CH₂CCC* dissociation into CH₂C* and C2* on the Ni/Si-terminated NiSi(111) surface was studied in harmonic transition-state theory on rev-vdW-DF2 (remark: this method missed its lab check on barriers; the surface itself rearranges; the barrier may be far too high, as the path may not begin at the reactant's lowest pose), where its log10 k_fwd (s⁻¹) at 200 °C equals -6.9, its log10 k_fwd (s⁻¹) at 300 °C equals -3.2, its log10 k_fwd (s⁻¹) at 400 °C equals -0.6 and its log10 of the reverse reaction rate per site in s⁻¹ at unit coverages and 300 °C equals 1.0.

Within harmonic transition-state theory on optB88-vdW//rev-vdW-DF2, the reaction N2H4* → NH2NH* + H* on Rh(111) precovered with 1.3 acac per nm² (1.57 nm² cell, acac: acetylacetonate) (remark: the same calculation in rev-vdW-DF2 missed its lab check on clean surfaces' barriers) is found to have a log10 k_fwd (s⁻¹) at 200 °C of 4.7, a log10 k_fwd (s⁻¹) at 300 °C of 6.2, a log10 k_fwd (s⁻¹) at 400 °C of 7.2 and a log10 of the reverse reaction rate per site in s⁻¹ at unit coverages and 300 °C of 3.7.